Task: estimate the PBEsol + Boltzmann transport with a constant mean free path result for CoSn-type PbRh (r2SCAN structure) (remark: not checked against measurements).
Answer: Δρ⊥/ρ0 (orbital, averaged over three axes, Bλ = 100 T·nm) 0.71 %, Δρ⊥/ρ0 (orbital, averaged over three axes, Bλ = 1000 T·nm) 23 %, three-axis-averaged longitudinal orbital magnetoresistance at Bλ = 100 T·nm 0.36 % and three-axis-averaged longitudinal orbital magnetoresistance at Bλ = 1000 T·nm 11 %

Q: What does PBEsol on HSE06 geometries give for gallium-site copper in β-gallium sesquioxide (space group C2/m) (charge -1, spin 1/2, on the Ga site with 6 O at a mean 2.00 Å, about C1 symmetry, nucleus: Ga with 4 O at 1.82 to 1.88 Å, 3.32 Å from the atom with the most spin, mean of 2 alike) (remark: the isotropic part lacks core polarization)?
A: The isotropic hf interaction constant a of ⁶⁹Ga is 21.7 MHz and the Ga-69 dipolar hyperfine constant A_dip (A∥ = A_iso + 2A_dip) is 2.44 MHz.

Task: estimate the r²SCAN result for a Zn atom (neighbours O at 1.98, 2.07, 2.12 and 2.17 Å; H at 1.73 Å; nearest metal Zn at 2.78 Å; 1.73 Å from the defect) at interstitial H (charge -1; as H on metal; nearest metals Zn at 1.7 Å, In at 1.9 Å, Zn at 2.6 Å, Ga at 2.8 Å and Ga at 3.0 Å) in InGaZnO₄ quenched into the amorphous state at 270 K ps⁻¹ (remark: not checked against measurements; a learned potential made the glass; usually not the lowest form at this charge; without the cell's charged background, about 0.2 eV higher per unit of positive charge; with the core hole its sign may differ).
Answer: Zn 1s binding energy shift in the initial-state approximation, relative to the Zn mean in the pristine film 0.43 eV and Zn 1s binding energy shift in the initial-state approximation, relative to the same atom without the defect 0.02 eV

Task: estimate the HSE06 ΔSCF on r2SCAN+rVV10 geometries result for a C atom (bonded to 3 H and C) of intact adsorbed Si(nPr)Cl3 on hydroxylated m-HfO₂(1̄11) with terminal and bridging OH coverages of 2.3 and 2.3 nm⁻² (coverage 0.76 per nm²) (remark: not checked against measurements; at best metastable, as a reacted form is lower).
Answer: core-level C 1s binding-energy shift (relative to C bonded to 3 H and C in gaseous Si(nPr)Cl3) -0.85 eV

Q: What does GGA-PBEsol give for the open step along [11-2] on the (111) surface of Cu (space group Fm-3m) (unreconstructed, one layer high, from the vicinal (354) surface with terraces 10.1 Å wide) (remark: such dipoles came out smaller than the few measured ones)?
A: The electric dipole moment of one repeat length of step (positive for work function change ΔΦ < 0) is 0.278 D.

Q: What does r2SCAN+rVV10//rev-vdW-DF2 give for SiBr₃N(CH₃)₂(ads) → N(CH₃)₂(ads) + SiBr₃(ads) on TiSi(210) (Si termination, cell axes b < c < a) (remark: the same calculation in rev-vdW-DF2 missed its lab check)?
A: The activation barrier relative to the adsorbed reactant is 1.41 eV and the transition-state energy referenced to the vapor-phase reactant is 0.37 eV.

Task: estimate the RPBE ΔSCF on r2SCAN+rVV10 geometries result for an N atom (bonded to 3 Mo of the surface) of adsorbed atomic N on uncovered (110) face of molybdenum (coverage 0.89 per nm²).
Answer: N 1s core-electron binding energy (CEBE) from EF on a scale anchored to one measured line 396.45 eV

Q: What does HSE give for one N atom replacing one O atom in amorphous In-Ga-Zn oxide (In:Ga:Zn atomic ratio 3:1:1) (at an O site originally bonded to In at 2.10 Å, In at 2.18 Å, In at 2.23 Å, In at 2.40 Å) (remark: a learned potential made the glass; not checked against measurements, and a related check on crystals missed; one site in one model)?
A: The energy of reaction of ½N₂ with the oxygen vacancy of charge 0 to give a filled site of charge -1 (Fermi level at the bottom of the conduction band, negative if energetically favourable) is 0.13 eV and the energy of reaction of ½N₂ with the oxygen vacancy of charge +2 to give a filled site of charge -1 (Fermi level at the bottom of the conduction band, negative if energetically favourable) is 0.60 eV.